Relaxed structures from a DFT study of Nb on Si's site at the Si core of the 90° Shockley partial in SiC (F-43m)

They can include metastable forms and reference structures, such as a clean host or a free molecule. Learned potentials proposed many of the starting structures, and made any amorphous part.

The defect in the dipole's cell (C288NbSi287, net moment 1 μB), relaxed in r2SCAN:
576
Lattice="15.0888 -15.1411 0.0158 16.9147 15.1411 -0.0209 0 0 12.3218" pbc="T T T"
Si 17.445 -12.282 0.013
C 12.051 -10.415 0.01
Si 13.831 -9.777 0.01
C 8.442 -7.882 0.016
C 13.821 -7.883 0.006
Si 15.604 -7.251 0.006
C 15.643 -5.364 0.005
C 20.925 -5.376 0.007
Si 22.697 -4.781 0.023
Si 6.602 -4.697 0.01
Si 17.428 -4.73 0.004
C 22.752 -2.898 0.024
C 27.845 -2.916 0.008
C 6.527 -2.798 0.004
C 17.537 -2.843 0.001
Si 2.874 -2.198 0.011
Si 14.036 -2.199 0.002
C 2.615 -0.306 0.031
C 14.298 -0.314 0.003
Si 0.805 0.322 0.004
Si 6.025 0.316 0.016
C 5.742 2.207 -0.003
C 16.285 2.213 -0.002
C 27.265 2.158 0.005
C 11.074 2.337 -0.005
Si 18.086 2.844 -0.005
Si 29.039 2.83 -0.006
Si 12.838 2.896 0.001
C 18.158 4.736 0.001
C 23.549 4.684 0.029
C 12.87 4.762 0.007
Si 25.35 5.331 0.005
Si 9.373 5.411 -0.007
Si 14.637 5.377 0.003
Si 19.953 5.356 0.005
C 9.347 7.256 -0.001
C 14.638 7.255 0.006
C 19.969 7.256 0.002
Si 11.114 7.861 0.021
Si 16.404 7.888 0
Si 21.758 7.888 0.007
C 11.083 9.719 0.048
C 16.364 9.776 -0.004
C 21.732 9.792 -0.004
Si 12.829 10.358 0.006
Si 18.128 10.409 -0.007
C 18.03 12.3 -0.015
Si 14.47 12.908 -0.017
Si 10.93 0.486 0.133
Si 23.542 2.757 0.065
Si 24.521 -2.321 0.171
C 25.056 -0.499 0.607
Si 8.848 0.454 1.18
C 26.59 -0.493 1.316
C 9.409 -2.733 1.447
C 13.048 -12.936 1.547
C 14.734 -10.406 1.549
C 20.022 -10.361 1.538
Si 16.498 -9.767 1.549
C 11.129 -7.888 1.546
C 16.488 -7.884 1.546
C 21.768 -7.862 1.55
Si 12.927 -7.253 1.548
Si 18.255 -7.245 1.546
C 12.965 -5.354 1.546
C 18.29 -5.367 1.544
C 7.55 -5.297 1.546
Si 9.368 -4.666 1.507
Si 14.77 -4.728 1.545
Si 20.062 -4.746 1.547
C 20.148 -2.865 1.54
C 14.879 -2.837 1.547
Si 11.344 -2.155 1.525
Si 16.696 -2.202 1.54
C 22.172 -0.38 1.49
C 16.94 -0.316 1.526
Si 18.763 0.314 1.498
Si 30.169 0.312 1.511
C 3.235 2.23 1.546
C 13.656 2.22 1.543
C 18.965 2.202 1.528
Si 20.796 2.806 1.533
Si 10.247 2.946 1.548
Si 15.437 2.851 1.541
C 15.5 4.738 1.543
C 20.849 4.712 1.543
C 26.242 4.666 1.539
C 10.225 4.793 1.544
Si 6.676 5.433 1.54
Si 12.002 5.384 1.549
Si 17.281 5.369 1.541
C 17.293 7.261 1.541
C 22.668 7.253 1.549
Si 13.753 7.874 1.549
Si 19.073 7.891 1.541
C 13.714 9.75 1.549
C 19.041 9.788 1.536
Si 15.464 10.395 1.537
Si 20.821 10.428 1.535
C 15.37 12.281 1.524
Si 17.108 12.93 1.524
C 16.885 14.822 1.518
Si 14.806 -12.294 1.551
Si 11.128 -9.804 1.551
Si 23.545 -7.285 1.556
Si 7.545 -7.233 1.558
C 23.541 -5.441 1.56
Si 25.291 -4.835 1.627
C 3.824 -2.814 1.556
Si 21.921 -2.268 1.554
Si 26.964 -2.328 1.555
Si 5.609 -2.155 1.574
C 5.331 -0.265 1.621
C 11.765 -0.298 1.591
Si 3.47 0.342 1.567
Si 13.513 0.327 1.56
C 8.511 2.264 1.593
Si 26.265 2.728 1.552
Si 4.941 2.915 1.555
Si 22.655 5.329 1.568
C 11.991 7.244 1.558
C 25.262 -2.993 1.716
C 24.383 2.109 1.657
Si 23.918 0.234 1.869
C 9.104 -0.295 2.907
Si 8.602 -2.122 3.027
C 29.276 -0.337 3.011
Si 21.34 0.272 3.019
Si 27.398 0.265 2.963
C 7.578 4.805 3.05
C 15.703 -12.927 3.093
Si 17.444 -12.282 3.104
C 12.047 -10.423 3.088
C 17.387 -10.4 3.091
Si 13.829 -9.781 3.088
Si 19.136 -9.751 3.091
C 8.442 -7.884 3.095
C 13.821 -7.888 3.086
C 19.126 -7.882 3.087
Si 15.603 -7.253 3.086
Si 20.886 -7.258 3.09
Si 10.236 -7.233 3.083
C 15.643 -5.366 3.084
C 20.899 -5.407 3.089
C 10.257 -5.305 3.069
Si 22.666 -4.84 3.094
Si 12.081 -4.707 3.086
Si 17.428 -4.73 3.083
Si 6.653 -4.644 3.094
C 22.674 -3.016 3.09
C 27.847 -2.904 3.103
C 12.166 -2.808 3.095
C 17.535 -2.846 3.08
C 6.647 -2.674 3.093
Si 2.865 -2.2 3.09
Si 14.029 -2.192 3.09
Si 19.323 -2.219 3.078
C 2.619 -0.307 3.089
C 14.305 -0.31 3.111
C 19.548 -0.332 3.056
Si 0.816 0.323 3.072
Si 10.884 0.343 3.097
Si 16.112 0.323 3.085
C 11.041 2.237 3.076
C 16.293 2.213 3.078
C 21.66 2.159 3.096
C 27.24 2.163 3.065
C 5.818 2.35 3.076
Si 18.093 2.842 3.073
Si 29.027 2.819 3.061
Si 12.814 2.855 3.084
Si 7.571 2.955 3.066
C 12.854 4.736 3.086
C 18.163 4.737 3.079
C 23.546 4.682 3.128
Si 25.35 5.328 3.086
Si 9.346 5.403 3.081
Si 14.628 5.364 3.084
Si 19.96 5.359 3.083
C 14.632 7.246 3.086
C 9.338 7.253 3.084
C 19.978 7.266 3.08
Si 11.109 7.849 3.104
Si 16.4 7.883 3.081
Si 21.772 7.903 3.085
C 11.09 9.7 3.13
C 16.36 9.771 3.077
C 21.763 9.829 3.075
Si 12.827 10.358 3.095
Si 18.124 10.406 3.074
C 18.024 12.296 3.064
Si 14.463 12.916 3.056
Si 6.014 0.496 3.219
Si 23.531 2.759 3.185
Si 24.355 -2.345 3.269
C 23.845 -0.513 3.732
Si 8.11 0.504 4.251
C 22.305 -0.499 4.405
C 26.732 -0.381 4.548
C 13.031 -12.939 4.624
Si 14.798 -12.299 4.631
C 14.728 -10.409 4.63
C 20.025 -10.361 4.634
Si 11.146 -9.782 4.629
Si 16.494 -9.769 4.63
C 11.138 -7.876 4.622
C 16.483 -7.885 4.628
C 21.774 -7.875 4.624
Si 23.545 -7.28 4.64
Si 7.544 -7.235 4.637
Si 12.932 -7.249 4.624
Si 18.25 -7.248 4.626
C 12.97 -5.354 4.62
C 18.283 -5.372 4.625
C 23.542 -5.427 4.646
C 7.55 -5.304 4.632
Si 20.055 -4.757 4.626
Si 9.367 -4.672 4.622
Si 14.773 -4.729 4.624
C 20.133 -2.887 4.622
C 3.806 -2.832 4.623
C 14.887 -2.842 4.623
C 9.405 -2.744 4.62
Si 21.903 -2.324 4.612
Si 26.958 -2.272 4.632
Si 5.574 -2.15 4.628
Si 16.698 -2.202 4.62
C 16.944 -0.317 4.621
Si 3.414 0.334 4.647
Si 13.451 0.337 4.646
Si 18.744 0.318 4.603
Si 30.148 0.309 4.571
C 3.247 2.229 4.625
C 13.652 2.22 4.624
C 18.954 2.208 4.617
C 8.445 2.316 4.566
Si 15.437 2.847 4.619
Si 20.777 2.821 4.621
Si 26.335 2.807 4.637
Si 4.968 2.912 4.629
Si 10.206 2.901 4.606
C 15.499 4.736 4.622
C 20.842 4.722 4.627
C 26.277 4.71 4.621
C 10.218 4.766 4.611
Si 22.648 5.341 4.649
Si 6.692 5.409 4.603
Si 11.99 5.37 4.628
Si 17.281 5.366 4.62
C 11.988 7.235 4.639
C 17.292 7.257 4.62
C 22.665 7.259 4.63
Si 13.75 7.867 4.628
Si 19.072 7.886 4.62
C 13.716 9.741 4.628
C 19.037 9.781 4.614
Si 15.462 10.396 4.616
Si 20.815 10.419 4.614
C 15.368 12.286 4.602
Si 17.107 12.931 4.602
C 16.885 14.823 4.585
Si 25.299 -4.825 4.685
C 25.276 -2.974 4.741
Si 11.301 -2.16 4.652
C 5.161 -0.283 4.68
C 11.586 -0.274 4.694
C 24.555 2.142 4.742
Si 24.986 0.26 4.954
C 7.823 -0.291 5.955
Si 21.512 0.262 6.049
C 10.273 -5.336 6.149
Si 8.322 -2.149 6.09
C 19.636 -0.334 6.103
C 29.358 -0.34 6.126
Si 27.564 0.264 6.082
C 21.691 2.16 6.138
C 5.873 2.256 6.145
Si 7.587 2.935 6.099
C 7.577 4.791 6.13
Si 9.346 5.388 6.149
C 18.029 12.298 6.146
Si 14.468 12.907 6.143
C 15.703 -12.927 6.171
Si 17.449 -12.283 6.173
C 12.05 -10.416 6.171
C 17.389 -10.396 6.17
Si 13.829 -9.776 6.171
Si 19.139 -9.738 6.165
C 8.442 -7.884 6.177
C 13.819 -7.883 6.168
C 19.132 -7.867 6.165
Si 15.602 -7.25 6.167
Si 10.24 -7.245 6.163
Si 20.9 -7.247 6.164
C 15.642 -5.363 6.166
C 20.924 -5.377 6.168
Si 22.697 -4.782 6.184
Si 6.601 -4.701 6.171
Si 12.092 -4.719 6.161
Si 17.427 -4.729 6.165
C 22.751 -2.899 6.185
C 27.844 -2.918 6.168
C 6.524 -2.807 6.165
C 12.199 -2.829 6.159
C 17.537 -2.842 6.162
Si 2.872 -2.198 6.171
Si 14.037 -2.2 6.162
Si 19.333 -2.214 6.153
C 2.611 -0.309 6.191
C 14.302 -0.316 6.163
Si 0.804 0.321 6.164
Si 16.101 0.324 6.152
Si 6.05 0.357 6.175
C 16.29 2.213 6.159
C 27.263 2.157 6.167
C 11.084 2.34 6.152
Si 18.088 2.844 6.156
Si 23.542 2.757 6.226
Si 29.036 2.83 6.155
Si 12.839 2.896 6.16
C 18.158 4.736 6.162
C 23.549 4.683 6.19
C 12.871 4.763 6.167
Si 25.35 5.33 6.165
Si 14.636 5.377 6.164
Si 19.953 5.355 6.166
C 9.339 7.241 6.159
C 14.638 7.255 6.167
C 19.968 7.255 6.163
Si 11.105 7.852 6.181
Si 16.403 7.888 6.161
Si 21.757 7.886 6.167
C 11.08 9.714 6.209
C 16.363 9.775 6.157
C 21.731 9.789 6.157
Si 12.827 10.355 6.167
Si 18.127 10.408 6.154
Si 24.521 -2.322 6.332
Si 10.928 0.492 6.294
C 25.056 -0.499 6.768
Si 8.826 0.491 7.307
C 26.589 -0.494 7.478
C 9.413 -2.749 7.6
C 8.46 2.311 7.599
C 13.046 -12.936 7.707
Si 14.804 -12.294 7.71
C 14.733 -10.406 7.709
C 20.027 -10.367 7.692
Si 11.127 -9.804 7.713
Si 16.497 -9.767 7.708
C 11.128 -7.889 7.708
C 16.486 -7.883 7.707
C 21.773 -7.879 7.699
Si 12.926 -7.254 7.709
Si 23.545 -7.291 7.711
Si 7.544 -7.235 7.719
Si 18.254 -7.244 7.704
C 12.965 -5.354 7.708
C 18.288 -5.366 7.705
C 23.54 -5.445 7.721
C 7.55 -5.302 7.706
Si 9.369 -4.672 7.665
Si 14.77 -4.728 7.707
Si 20.061 -4.745 7.706
C 20.147 -2.865 7.701
C 3.823 -2.814 7.715
C 14.88 -2.838 7.709
Si 21.921 -2.268 7.715
Si 26.964 -2.33 7.716
Si 5.608 -2.151 7.724
Si 11.343 -2.158 7.682
Si 16.696 -2.202 7.701
C 22.172 -0.38 7.651
C 11.767 -0.303 7.745
C 16.941 -0.316 7.687
Si 3.473 0.341 7.721
Si 13.513 0.325 7.718
Si 18.763 0.314 7.659
Si 30.169 0.312 7.672
C 3.255 2.229 7.694
C 13.664 2.218 7.698
C 18.966 2.203 7.69
Si 26.265 2.728 7.714
Si 15.44 2.85 7.7
Si 20.797 2.806 7.695
Si 4.974 2.905 7.672
Si 10.213 2.943 7.677
C 15.501 4.738 7.703
C 20.849 4.711 7.704
C 26.242 4.666 7.7
C 10.222 4.792 7.699
Si 22.654 5.329 7.729
Si 6.691 5.408 7.664
Si 11.995 5.38 7.705
Si 17.281 5.369 7.702
C 11.989 7.242 7.718
C 17.293 7.261 7.702
C 22.667 7.252 7.71
Si 13.75 7.873 7.708
Si 19.073 7.891 7.701
C 13.713 9.749 7.71
C 19.041 9.788 7.697
Si 15.463 10.395 7.697
Si 20.82 10.428 7.695
C 15.369 12.28 7.685
Si 17.107 12.929 7.684
C 16.884 14.821 7.679
Si 25.29 -4.837 7.787
C 5.33 -0.261 7.767
C 24.383 2.108 7.818
C 25.262 -2.995 7.877
Si 23.918 0.234 8.03
C 9.11 -0.307 9.023
Si 27.398 0.265 9.124
Si 7.58 2.943 9.115
C 15.705 -12.927 9.248
Si 17.447 -12.283 9.245
C 12.047 -10.423 9.25
C 17.388 -10.4 9.247
Si 13.829 -9.781 9.249
Si 19.138 -9.752 9.236
C 13.82 -7.888 9.247
C 19.127 -7.884 9.243
Si 15.602 -7.253 9.247
Si 20.887 -7.261 9.235
Si 10.236 -7.233 9.245
C 15.643 -5.366 9.246
C 20.899 -5.409 9.245
C 10.257 -5.306 9.231
Si 12.081 -4.707 9.247
Si 17.427 -4.73 9.244
C 17.534 -2.846 9.242
C 6.646 -2.675 9.247
Si 2.864 -2.201 9.247
Si 19.323 -2.219 9.239
Si 8.606 -2.128 9.169
C 2.619 -0.308 9.246
C 19.548 -0.332 9.218
C 29.276 -0.337 9.172
Si 0.816 0.322 9.23
Si 10.88 0.339 9.242
Si 16.111 0.323 9.247
Si 21.34 0.272 9.18
C 11.044 2.234 9.204
C 16.292 2.213 9.24
C 27.24 2.163 9.226
C 5.825 2.345 9.226
Si 18.092 2.842 9.235
Si 29.027 2.819 9.221
Si 12.815 2.854 9.229
C 12.853 4.735 9.244
C 18.163 4.737 9.24
C 7.579 4.797 9.2
Si 25.35 5.327 9.247
Si 9.345 5.4 9.231
Si 14.627 5.364 9.243
Si 19.959 5.359 9.244
C 14.631 7.245 9.246
C 9.338 7.25 9.245
C 19.978 7.266 9.241
Si 16.4 7.883 9.242
Si 21.772 7.903 9.245
C 16.36 9.771 9.238
C 21.762 9.828 9.236
Si 18.124 10.405 9.234
C 18.024 12.296 9.225
Si 14.463 12.916 9.217
C 8.442 -7.885 9.257
Si 22.666 -4.841 9.253
Si 6.653 -4.645 9.251
C 22.675 -3.017 9.251
C 27.847 -2.904 9.264
C 12.165 -2.808 9.255
Si 14.028 -2.192 9.251
C 14.304 -0.31 9.271
C 21.66 2.159 9.258
Si 23.531 2.759 9.347
C 23.546 4.682 9.29
Si 11.109 7.848 9.263
C 11.09 9.699 9.291
Si 12.827 10.358 9.256
Si 24.355 -2.345 9.429
Si 6.006 0.488 9.362
C 23.845 -0.513 9.893
Si 8.11 0.461 10.354
C 22.305 -0.5 10.566
C 8.517 2.252 10.557
C 26.733 -0.381 10.709
Si 30.149 0.309 10.731
Si 10.246 2.898 10.738
Si 6.681 5.426 10.73
C 16.887 14.824 10.745
C 13.033 -12.939 10.783
Si 14.8 -12.299 10.788
C 14.73 -10.41 10.79
C 20.023 -10.36 10.79
Si 11.146 -9.781 10.791
Si 16.496 -9.771 10.788
C 11.138 -7.875 10.784
C 16.485 -7.887 10.787
C 21.772 -7.865 10.776
Si 23.547 -7.276 10.797
Si 7.544 -7.234 10.798
Si 12.932 -7.248 10.786
Si 18.252 -7.249 10.784
C 12.97 -5.353 10.782
C 18.284 -5.373 10.786
C 23.543 -5.426 10.806
C 7.55 -5.302 10.793
Si 20.056 -4.76 10.784
Si 25.3 -4.823 10.845
Si 9.366 -4.669 10.782
Si 14.773 -4.729 10.786
C 20.134 -2.889 10.782
C 3.806 -2.833 10.783
C 14.886 -2.842 10.785
C 9.403 -2.736 10.777
Si 21.904 -2.325 10.773
Si 26.958 -2.271 10.793
Si 5.574 -2.158 10.781
Si 11.3 -2.158 10.81
Si 16.698 -2.202 10.782
C 5.159 -0.289 10.83
C 11.581 -0.271 10.85
C 16.943 -0.317 10.782
Si 3.41 0.333 10.803
Si 13.448 0.338 10.805
Si 18.744 0.318 10.765
C 3.234 2.229 10.774
C 13.644 2.222 10.782
C 18.953 2.208 10.779
Si 15.433 2.847 10.779
Si 20.777 2.821 10.782
Si 26.336 2.807 10.798
Si 4.942 2.918 10.75
C 15.498 4.736 10.783
C 20.842 4.722 10.788
C 26.278 4.711 10.783
C 10.217 4.763 10.771
Si 22.648 5.341 10.81
Si 11.995 5.372 10.787
Si 17.28 5.366 10.781
C 11.989 7.236 10.8
C 17.291 7.257 10.781
C 22.665 7.26 10.791
Si 13.752 7.868 10.788
Si 19.072 7.886 10.781
C 13.716 9.742 10.789
C 19.037 9.781 10.774
Si 15.463 10.396 10.777
Si 20.815 10.418 10.774
C 15.369 12.286 10.763
Si 17.108 12.931 10.762
C 25.277 -2.974 10.901
C 24.556 2.142 10.903
Si 24.986 0.26 11.115
C 7.824 -0.258 12.114
Si 21.512 0.262 12.21
Si 27.564 0.264 12.243
Nb 7.613 2.892 12.243
C 15.702 -12.927 12.332
C 17.39 -10.397 12.33
Si 19.137 -9.736 12.326
C 19.134 -7.867 12.326
Si 10.24 -7.242 12.325
Si 20.9 -7.244 12.325
C 10.271 -5.33 12.311
Si 12.091 -4.716 12.323
C 12.196 -2.825 12.321
Si 19.334 -2.216 12.314
Si 8.326 -2.146 12.251
C 19.636 -0.335 12.264
C 29.359 -0.339 12.287
Si 16.099 0.324 12.313
C 21.691 2.16 12.299
C 7.569 4.903 12.302
